Simulation summary

BaPdInZn2 (space group I4mm, no. 107) by DFT-HSE06 => D(E) averaged from about 0.2 eV below to about 0.2 eV above EF 0.459 states/eV per atom
TiAg2Al (space group Fm-3m) by DFT-PBEsol => volumetric mass density 7.485 g/cm³, mean nearest-neighbour distance 2.756 angstrom, unit cell dimension a 6.365 angstrom, avg. NN distance at the Ag site (8 neighbors) 2.756 angstrom
Be2Ta (space group P6/mmm, no. 191) by DFT (LDA) => heat of formation -0.18 eV atom⁻¹
ZrPt2Zn (space group P4/mmm, no. 123) by BLYP => D(E) averaged from about 0.2 eV below to about 0.2 eV above EF 0.905 states/eV per atom, average Fermi velocity 3.194 10⁵ m/s
Pb4CGe3 (space group P-4m2, no. 115), +1.5% (001) biaxial strain by DFT (LDA) => D(E) averaged from about 0.2 eV below to about 0.2 eV above EF 0.264 states/eV per atom
PdPt2Sb2 (space group R-3m), +1% uniaxial strain along [1-100] by DFT-PBEsol (remark: without LO-TO splitting) => maximum zone-center phonon frequency (no LO-TO splitting) 189 cm⁻¹
Ni2Ag2Zn (space group I4/mmm, no. 139) by DFT-HSE06 => frequency of the lowest Γ-point optical mode (negative values denote imaginary frequencies) 88.79 cm⁻¹
ordered BeS0.5Se0.5 (space group P-4m2, no. 115), uniaxial strain ∥ [110]: +1.6%, transverse dimensions constant by PBEsol+D3(BJ) => strain-induced change in total energy 1.600 meV atom⁻¹, longitudinal stress in uniaxial tension (+) or compression (−) 2.359 GPa
CoAsTe (space group Pmn21, no. 31) by SevenNet-0 (machine-learned potential) => G_VRH 25.50 GPa, polycrystalline Young's modulus (Hill) 70.16 GPa, VRH Poisson's ratio 0.376, polycrystalline longitudinal elastic wave velocity vl 4.052 km s⁻¹, speed of sound (shear waves, polycrystal) 1.808 km s⁻¹, Debye temperature from elastic constants 229.4 K
CaAg2S4 (space group I41/a, no. 88) by DFT-PBEsol => mean atomic volume 20.5 Å^3/atom
GaAl2P3 (space group I-4m2, no. 119), uniaxial strain ∥ [001]: +2.4%, transverse dimensions constant by DFT-PBEsol => strain-induced change in total energy 4.514 meV atom⁻¹, longitudinal stress in uniaxial tension (+) or compression (−) 3.058 GPa
Pb2IrO3 (space group Immm, no. 71) by SevenNet-0 (machine-learned potential) => mean atomic volume 16.0 Å^3/atom
SrAg2GaGe (space group Imm2, no. 44) by DFT-r2SCAN => frequency of the lowest Γ-point optical mode (negative values denote imaginary frequencies) 46.97 cm⁻¹
AgZn2GaSe4 (space group I-42m, no. 121), uniaxial strain ∥ [110]: +2.4%, transverse dimensions constant by DFT-r2SCAN => strain-induced change in total energy 4.221 meV atom⁻¹, longitudinal stress in uniaxial tension (+) or compression (−) 2.319 GPa
Si3GeSn2 (space group P3m1, no. 156) by GFN1-xTB (tight binding) => frequency of the lowest Γ-point optical mode (negative values denote imaginary frequencies) 27.29 cm⁻¹
Na3La2AcTe6 (space group C2/m, no. 12) by DFT-r2SCAN => one-third of the trace of the high-frequency dielectric tensor 6.124, isotropically averaged refractive index n(λ → ∞) 2.475